Calculated properties

Q: What does r2SCAN give for an O atom (bonded to 1 In and 2 Ga at 1.85 to 2.18 Å) in low-density amorphous structure of InGaZnO4 at 5.24 grams per cubic centimetre (pristine structure from quench run 3) (remark: such values missed their lab check; a learned potential made the glass)?
A: The C_Q(¹⁷O) is 4.33 MHz and the electric field gradient asymmetry parameter is 0.39.

Q: What does HSE06 on r²SCAN geometries give for an O atom (bonded to 1 In and 3 Zn at 1.98 to 2.08 Å) in a-InGaZnO (In:Ga:Zn = 4:2:3) (pristine structure from quench run 2) (remark: such values missed their lab check; a learned potential made the glass; the sign means little, as η is near 1)?
A: The C_Q(¹⁷O) is -2.40 MHz.

Q: What does LAK on r²SCAN geometries give for an O atom (bonded to 2 In and 1 Zn; 3.31 Å from the defect) at interstitial H (charge -1; as a hydroxyl; nearest metals Zn at 2.5 Å, In at 2.7 Å, Zn at 2.7 Å, In at 3.0 Å and Ga at 3.1 Å) in a-InGaZnO (In:Ga:Zn = 2:2:1) (remark: such values missed their lab check; a learned potential made the glass; metals trap two of the electrons, and in HSE06 such forms are almost never as stable as charge +1)?
A: The C_Q(¹⁷O) is 5.28 MHz.

Task: estimate the HSE06 on r²SCAN geometries result for an O atom (bonded to 1 In and 2 Ga; 2.94 Å from the defect) at an O vacancy (charge +2; the missing O was bonded to 2 In and 2 Ga; nearest metals In at 2.1 Å, Ga at 2.4 Å, Ga at 2.5 Å, In at 2.5 Å and Ga at 3.6 Å) in amorphous In-Ga-O with In:Ga = 1:2 (remark: such values missed their lab check; a learned potential made the glass).
Answer: C_Q(¹⁷O) 5.63 MHz

Task: estimate the r2SCAN result for an O atom (bonded to 3 In; 3.29 Å from the defect) at an O vacancy (charge 0; the missing O was bonded to 1 In, 1 Ga and 2 Zn; nearest metals Ga at 1.6 Å, In at 1.7 Å, Zn at 2.4 Å, Zn at 2.5 Å and Zn at 3.5 Å) in a-InGaZnO (In:Ga:Zn = 4:1:1) (remark: such values missed their lab check; a learned potential made the glass).
Answer: C_Q(¹⁷O) 5.59 MHz and electric field gradient asymmetry parameter 0.28

Q: What does r2SCAN give for an O atom (neighbours Ga at 1.80 Å (which has 4 O), Zn at 2.04 Å (5 O), In at 2.07 Å (6 O); 2.8 Å from the defect) at interstitial H (charge -1; as H on metal; nearest metals Zn at 1.7 Å, In at 1.8 Å, In at 2.4 Å, In at 3.1 Å and Zn at 3.6 Å) in a-InGaZnO (In:Ga:Zn = 2:1:2) (remark: such values missed their lab check; a learned potential made the glass; usually not the lowest form at this charge)?
A: The C_Q(¹⁷O) is -4.14 MHz and the electric field gradient asymmetry parameter is 0.65.

Task: estimate the r2SCAN result for an O atom (bonded to 1 Ga and 3 Zn; 2.86 Å from the defect) at an O vacancy (charge +2; the missing O was bonded to 1 In and 3 Zn; nearest metals Zn at 1.9 Å, Zn at 2.1 Å, In at 2.2 Å, Zn at 2.5 Å and Zn at 3.6 Å) in amorphous In-Ga-Zn oxide (In:Ga:Zn = 1:1:4) (remark: such values missed their lab check; a learned potential made the glass; the sign means little, as η is near 1).
Answer: C_Q(¹⁷O) 3.00 MHz and electric field gradient asymmetry parameter 0.90

Q: What does LAK on r²SCAN geometries give for an O atom (bonded to 2 In and 1 Ga; 2.78 Å from the defect) at interstitial H (charge +1; as a hydroxyl; nearest metals Ga at 2.4 Å, Ga at 2.5 Å, Ga at 2.5 Å, Ga at 2.7 Å and In at 3.2 Å) in a-InGaZnO (In:Ga:Zn = 1:3:2) (remark: such values missed their lab check; a learned potential made the glass)?
A: The C_Q(¹⁷O) is 3.76 MHz.

Q: What does r2SCAN give for an O atom (bonded to 1 In, 1 Ga and 1 Zn at 1.84 to 2.15 Å) in a-InGaZnO (In:Ga:Zn = 5:1:6) (pristine structure from quench run 1) (remark: such values missed their lab check; a learned potential made the glass)?
A: The C_Q(¹⁷O) is 5.16 MHz and the electric field gradient asymmetry parameter is 0.45.

Task: estimate the r2SCAN result for an O atom (bonded to 1 In, 1 Ga and 1 Zn at 1.88 to 2.06 Å) in a-InGaZnO (In:Ga:Zn = 2:1:1) (pristine structure from quench run 2) (remark: such values missed their lab check; a learned potential made the glass).
Answer: C_Q(¹⁷O) 3.66 MHz and electric field gradient asymmetry parameter 0.43

Q: What does r2SCAN give for an O atom (bonded to 3 In and 1 Ga; 3.63 Å from the defect) at interstitial H (charge -1; as a hydroxyl; nearest metals Zn at 2.3 Å, Ga at 2.4 Å, In at 2.6 Å, In at 2.6 Å and In at 2.9 Å) in a-InGaZnO (In:Ga:Zn = 10:1:1) (remark: such values missed their lab check; a learned potential made the glass; it may ionize in a larger cell; metals trap two of the electrons, and in HSE06 such forms are almost never as stable as charge +1; includes a lasting rearrangement of the glass; the sign means little, as η is near 1)?
A: The C_Q(¹⁷O) is 1.68 MHz and the electric field gradient asymmetry parameter is 0.92.

Task: estimate the r²SCAN with semicore states result for an O atom (bonded to 2 Ga and 1 Zn at 1.83 to 2.03 Å) in a-InGaZnO (In:Ga:Zn = 1:2:1) (pristine structure from quench run 4) (remark: such values missed their lab check; a learned potential made the glass).
Answer: C_Q(¹⁷O) -5.53 MHz